Simulation summary

Au6CuAgSn6 in R3; HSEsol; density of states within about 0.4 eV of the Fermi level: 0.288 states/eV per atom; energy of mixing from Au3AgSn3 and Au3CuSn3 in the R-3 structure: 0.800 meV/atom
Pt₂S₂SeTe in P3m1; MS1; density of states within about 0.4 eV of the Fermi level: 0.201 states/eV per atom
RbNaHgF₆ in P312; MS1 (remark: doubtful: the average over energy may be far from the value at the Fermi level itself, and can even change the other way); density of states within about 0.4 eV of the Fermi level: 0.623 states/eV per atom
CsRbAg₂Br₆ in I4̄m2; r2SCAN+D3(BJ); density of states within about 0.4 eV of the Fermi level: 0.234 states/eV per atom
Nb₂MoAlC₂ in P3m1; HSE06; density of states within about 0.4 eV of the Fermi level: 0.372 states/eV per atom
TaWGe in P31m, Zr at the Ta position, 1 in 9; r2SCAN+SOC; density of states within about 0.4 eV of the Fermi level: 0.428 states/eV per atom
hcp Co in P63/mmc, Ga substituting for Co, 1 in 36; SOGGA; density of states within about 0.4 eV of the Fermi level: 1.000 states/eV per atom; spin polarisation near the Fermi level: -53.69 %; largest spin moment on one atom: 1.641 μB
Sc₂S in P4/nmm; PBEsol; density of states within about 0.4 eV of the Fermi level: 0.793 states/eV per atom